According to optB88-vdW//rev-vdW-DF2, the reaction Ir(cod)Cp(g) + 5/4 CH3CH2OH(g) → Ir(s) + 13/8 cod(g) + 5/4 CH3CHO(g) (cod: 1,5-cyclooctadiene) (remark: this method missed its lab check, putting depositions too far uphill) has a reaction energy from total electronic energies of -0.08 eV, a reaction free energy at 200 °C with each gas at 1 bar of -0.76 eV, a reaction free energy at 300 °C with each gas at 1 bar of -0.89 eV and a reaction free energy at 400 °C with each gas at 1 bar of -1.02 eV.